Simulation summary

At the rev-vdW-DF2 level, an ordered monolayer of the thiol C11H24OS (R-SH → RS* + ½ H2, R = 11-hydroxyundecyl) on pristine (0001) facet of Co (Γ = 5.44 molecules nm⁻², 2/cell) (remark: this kind of calculation missed its lab check; such tilts were far too large) shows an average cant angle of the tails, measured from the surface normal of 23.5 deg.